Task: estimate the optB88-vdW//r2SCAN+rVV10 result for the reaction O-H* + WF6 → O-WF5* + HF at a full inhibitor layer of (dimethylamino)trimethylsilane (bound by SiMe3(NMe2) + H* → SiC3H9* + C2H7N; 2.8 per nm²) on amorphous SiO2 with 4.1 OH/nm² (simulation cell cross-section 1.45 nm²) (remark: not checked against measurements; one patch of a glass that a learned potential made; the slab has a lower form).
Answer: apparent barrier (transition state vs. separated reactants) 1.48 eV, activation energy Ea referenced to the adsorbed state 1.91 eV, TS energy on the inhibited surface relative to that on the uninhibited surface, each at its best site 1.37 eV, reaction energy to the adsorbed products, relative to the separated reactants 0.42 eV and ΔE, separated reactants → separated products 0.87 eV

Task: estimate the r2SCAN+rVV10 result for the reaction [C5HF6O2]* + Ru(EtCp)2 → EtCp* + [C5HF6O2]Ru(EtCp)* (Ru(EtCp)2 = bis(ethylcyclopentadienyl)ruthenium) at a full inhibitor layer of hexafluoroacetylacetone (enol) (bound by Hhfac → C5HO2F6* + ½ H2; 2.5 per nm²) on pristine Ru(0001) (simulation cell cross-section 1.57 nm²) (remark: not checked against measurements; from a constrained structure, not a true saddle).
Answer: apparent barrier (transition state vs. separated reactants) 5.73 eV and activation energy Ea referenced to the adsorbed state 6.47 eV